First-principles data

Formula; Symmetry; System; Method; Remark; Result
Nb/N co-substituted polar orthorhombic Hf0.5Zr0.5O2, Nb at 12.5% of the cation sublattice and N at 6.25% of the anion sublattice; -; all stresses relaxed to zero, one SQS model Hf14Zr14Nb4O60N4, homogeneous (not domain-wall) switching with polar and spacer layers swapped; r²SCAN; "not checked against measurements; another path to the same state is lower"; switching barrier 68.4 meV per formula unit
ordered Hf0.5Zr0.5O2; Cmmm; substitutional sodium impurity at the zirconium site (Na_Zr); r2SCAN with HSE06 band edges + a polaron self-interaction correction; a charge may not be stable; "zero phonon line (electron capture at charge -2) 4.25 eV; relaxation energy (electron capture at charge -2) 1.40 eV; mean phonon energy (electron capture at charge -2) 51 meV; lower bound on the Huang Rhys factor (electron capture at charge -2) 27.4; classical barrier to nonradiative capture (electron capture at charge -2) 1.46 eV; emission width at 300 K (electron capture at charge -2) 0.72 eV"
O-vacancy defect in a-In-Ga-Zn-O of metal composition In:Ga:Zn = 4:2:3 (atomic); -; 168-atom cell, configuration 6, Fermi energy at the conduction band edge, ½O2 reference; HSE; "a learned potential made the glass; not checked against measurements; corrected for the glass's own relaxation"; lowest formation energy plus long-range migration barrier (charge +2) 3.21 eV
one Ru atom adsorbed on (2×1)-O/Mo(110) with 1/2 ML O at 3-fold hollow sites; -; -; r2SCAN+rVV10; "this method missed its lab check on barriers; the adatom is metastable, as it's lower once it enters or rearranges the surface; it may sink or react before it hops"; "hopping diffusion barrier in the easiest direction 0.977 eV; hopping diffusion barrier in the second easiest direction 1.226 eV"
a-InGaZnO4 (cooling rate 3 K/ps); -; In atom (bonded to 6 O at 2.09 to 2.29 Å) (the higher in coupling of 2 such), defect-free, melt-quenched sample 8; r2SCAN with semicore states; "such values missed their lab check, which had only other elements; a learned potential made the glass"; quadrupole coupling C_Q of ¹¹⁵In 138 MHz
Sb_Si in δ-Ni2Si(100) (Ni termination, depth 0.6 Å); -; lattice constants ordered b < a < c, antimony displaced from the site upon relaxation; BEEF-vdW on rescaled rev-vdW-DF2 geometries; "the same calculation in rev-vdW-DF2 missed its lab check on pure metals; the clean slab may be magnetic"; substitution energy (Sb taken from gaseous SbH3 minus 3/2 H2, Si returned to solid Si) -1.42 eV
PF* on Rh(211); -; -; RPBE//rev-vdW-DF2; the same calculation in rev-vdW-DF2 missed its lab check; formation energy (against HF(g), PH3(g) and H2(g)) -2.61 eV
amorphous SiO2 with 4.1 OH per nm²; -; "reaction [C4H12NSi]* + Ru(PhEt)(Et-chd) → [C4H12NSi]Ru(PhEt)* + Et-chd (Ru(PhEt)(Et-chd) = (1-ethyl-1,4-cyclohexadiene)(ethylbenzene)ruthenium) at a full inhibitor layer of bis(dimethylamino)dimethylsilane (bound by SiMe2(NMe2)2 + H* → SiC4H12N* + C2H7N; 2.1 per nm²), less one molecule per cell,, 1.45 nm² cell"; HSE06-D3(BJ)//r2SCAN+rVV10; "not checked against measurements; one patch of a glass that a learned potential made; the reference layer relaxed to a lower form; the slab has a lower form"; reaction energy (from the separated reactants to the separated products) 1.36 eV
aluminum- and tantalum-doped TiO2 anatase (1 Al and 1 Ta in place of titanium in 8 formula units); -; most stable of the configurations tested, unstressed P-42m structure; r2SCAN+rVV10; not checked against measurements; largest displacement of O from its ideal site 0.04 Å
the reaction hfac* + CH3CH2OH* → Hhfac* + CH3CH2O* on Ru(0001); -; Hhfac: hexafluoroacetylacetone (enol), hfac: hexafluoroacetylacetonate; optB88-vdW//rev-vdW-DF2; not checked against measurements; reaction energy (each species adsorbed separately) -0.27 eV
gas-phase dissociative ionization e⁻ + ZnMe(dmae) → Zn(dmae) + CH3⁺ + 2 e⁻; -; dmae: 2-dimethylaminoethoxo; r2SCAN-D4//ωB97X-D3(BJ); not checked against measurements; thermochemical threshold energy at 0 K 13.11 eV
4H-silicon carbide; -; substitutional platinum impurity at the silicon site (Pt_Si), 4H structure, h site of the Si sublattice, defect charge +2, 1 × 10^20 defects per cm³, scattering by free carriers omitted, mean over directions; HSE06 (partly with r2SCAN force constants) + T-matrix and Boltzmann transport; "the same calculation in r2SCAN missed its lab check on dopants that give free carriers; the defect's scattering is probably a little low; from a small supercell, whose images affect the defect strongly"; "lattice thermal conductivity at 200 K 184 W/(m K); lattice thermal conductivity at 400 K 115 W/(m K); lattice thermal conductivity at 600 K 86.2 W/(m K)"